Computed values

Cu in Fm-3m, Al-O pair (Al on Cu's site and interstitial O), 108-site supercell
functional: r²SCAN
remark: not checked against measurements
binding energy of the lowest-energy configuration found (positive = attractive): 0.661 eV

Al in Fm-3m, W-N pair (W on Al's site and interstitial N), 108-site supercell, 4.29 Å apart, sharing 1 host neighbour, N beside 4 Al
functional: PBEsol on rescaled r²SCAN geometries
remark: not checked against measurements; takes r2SCAN's k-mesh correction, which is too large for this functional; the interaction reaches far, so further shells and periodic images may matter; may not be converged with the k-mesh
binding energy of the complex (positive if association is favoured): 0.152 eV